Calculated properties

When the etch step (*Si)2(*SiH)Si(OH) + HBr(g) → (*Si)2SiBr(OH) + *SiH2 (HBr breaking the Si-Si dimer bond) on OH/H-terminated Si(100)-(2×1), one OH and one H per dimer, with the OH groups all on one side of the row (1.18 nm² cell) is calculated with transition-state theory on ωB97M-V//r2SCAN+rVV10 (remark: r2SCAN+rVV10 missed its lab check on barriers), the base-10 logarithm of the forward rate per unoccupied site in s⁻¹, from the gas at 1 Torr, 25 °C is -10.6, the base-10 logarithm of the forward rate per unoccupied site in s⁻¹, from the gas at 1 Torr, 250 °C is -5.0, the base-10 logarithm of the forward rate per unoccupied site in s⁻¹, from the gas at 1 Torr, 600 °C is -1.8, the log10(k/s⁻¹) from the adsorbed state at 25 °C is -6.2, the log10(k/s⁻¹) from the adsorbed state at 250 °C is 2.1 and the log10(k/s⁻¹) from the adsorbed state at 600 °C is 6.5.
We ran transition-state theory on RPBE//r2SCAN+rVV10 on the etch step (*O)2Si(OH)2 + HF(g) → (*O)SiF(OH)2 + *OH (HF breaking the Si-O back bond) on a-SiO2 with 4.1 OH/nm² (at a site where one Si atom starts bonded to O at 1.60, O at 1.63, O at 1.64, O at 1.64 Å, 1.45 nm² cell) (remark: r2SCAN+rVV10 missed its lab check on barriers; one patch of a glass that a learned potential made; one site of one small amorphous model; the surface is metastable, as it has a lower form) and found that its base-10 logarithm of the forward rate per unoccupied site in s⁻¹, from the gas at 1 Torr, 25 °C is -14.2, its base-10 logarithm of the forward rate per unoccupied site in s⁻¹, from the gas at 1 Torr, 250 °C is -7.0, its base-10 logarithm of the forward rate per unoccupied site in s⁻¹, from the gas at 1 Torr, 600 °C is -3.1 and its log10(k/s⁻¹) from the adsorbed state at 25 °C is -6.4.
We ran transition-state theory on rev-vdW-DF2//r2SCAN+rVV10 on the etch step (*GeH)(*Si)2SiH + HF(g) → (*GeH)(*Si)SiHF + *SiH (HF breaking the Si-Si back bond) on Si0.5Ge0.5(100)-2×1 with one H saturating the dangling bond of each dimer atom (at the Si that starts bonded to H at 1.49, Si at 2.35, Si at 2.36 and Ge at 2.46 Å, whose 2.36 Å bond breaks, 1.22 nm² cell) (remark: r2SCAN+rVV10 missed its lab check on barriers; one random arrangement of the alloy) and found that its log10 of the forward rate per vacant site (s⁻¹) from the gas at a reactant partial pressure of 1 Torr and 25 °C is -16.5, its log10 of the forward rate per vacant site (s⁻¹) from the gas at a reactant partial pressure of 1 Torr and 250 °C is -8.0, its log10 of the forward rate per vacant site (s⁻¹) from the gas at a reactant partial pressure of 1 Torr and 600 °C is -3.3, its log10(k/s⁻¹) for barrier crossing from the adsorbed state at 25 °C is -10.8 and its log10(k/s⁻¹) for barrier crossing from the adsorbed state at 250 °C is -1.0.